* reaction CpH* → cyclo[CCH2CHCHCH]* + H* on Hf/N-terminated HfN(100): optB88-vdW//rev-vdW-DF2 (remark: not checked against measurements) ΔrE for separately adsorbed species 0.63 eV
* β-Si3N4(0001) with 6.0 F and 6.0 NH per nm², etch step (*N)2(*NH)SiF + HF(g) + NH3(g) → (*N)(*NH)SiF2 + *NH + NH3(g) (HF breaking the Si-N back bond (to *N), with NH3 as the proton's relay), 1.50 nm² cell: r2SCAN+rVV10 (remark: one edge is a state of the slab's back; the product has a lower form) E_HOMO − E_vac of the slab (after the step, any gaseous product desorbed) -6.26 eV, slab LUMO energy vs. vacuum after reaction, with any gas-phase product removed -1.65 eV